DFT results

Crystal  Case  Theory  Quadrupole coupling eQVzz/h of ⁶⁹Ga [MHz]  Net spin on the atom (in its Voronoi cell) [electrons]
GaN  Mn incorporated on the Ga sublattice neighboring Al incorporated on the Ga sublattice (Mn_Ga–Al_Ga), charge -1, spin 5/2, about C1 symmetry, nucleus: Ga with 4 N at 1.90 to 1.96 Å, 3.18 Å from the atom with the most spin  r2SCAN on HSE06 geometries  -12.6  0.011